rearranged form of amorphous SiO2 with OH, after replacing 4.1 OH per nm² by Cl, reaction OH(surface) + HCl(g) → Cl(surface) + H2O(g), 1.45 nm² cell
functional: rev-vdW-DF2//r²SCAN+rVV10
remark: not checked against measurements; a rebuilt layer, which a real surface needn't reach; one patch of a glass that a learned potential made
mean energy change of the reaction on going from zero to this coverage: 0.21 eV
mean energy of reaction for raising the coverage from 2.8 per nm² to this value: 0.26 eV

gaseous BeMe2, name: dimethylberyllium
functional: r²SCAN-D4//ωB97X-D3(BJ)
remark: not checked against measurements
ionization energy without geometry relaxation: 10.12 eV
adiabatic IE: 9.65 eV

amorphous oxide with a metal composition of In:Ga:Zn = 2:3:1, O atom (neighbours Zn at 1.87 Å (which has 3 O), In at 2.15 Å (5 O), In at 2.20 Å (6 O); 2.97 Å from the defect) at an O vacancy holding one H (charge 0; as H on metal; the missing O was bonded to 2 Ga and 1 Zn; nearest metals Zn at 2.1 Å, In at 2.1 Å, In at 2.5 Å, Ga at 3.2 Å and Ga at 3.6 Å)
functional: HSE06 on r²SCAN geometries
remark: a learned potential made the glass; this form is never the stable one in HSE06
integrated s spin density within the atom's PAW sphere: 0.010 electrons
p-orbital spin population in the atom's PAW sphere: 0.086 electrons

monoclinic HfO2 [P21/c], Mn on Hf's site, net spin 4 μB at charge -1 and 5 μB at charge -2
functional: HISS
remark: such values missed their lab check
emission linewidth at 0 K for electron capture by the -1 charge state: 0.70 eV